First-principles data

## the Σ11 (113)[1-10] symmetric tilt grain boundary in fcc Au
r2SCAN meta-GGA results
closest Au-Au approach: 2.74 Å